Calculated properties

crystal  space group  theory  formation energy from the elements [eV atom⁻¹]
Mo₄Na₃O₁₂  Im3̄  r²SCAN  -2.18